Calculated properties

NaSrPS4 (space group P21/m), (011) surface by r2SCAN+rVV10 => surface formation energy 0.27 J/m2
hexagonal Ho2CTe (space group P6_3/mmc) by HSE (remark: 4f levels left out) => theoretical bandgap energy 0.00 eV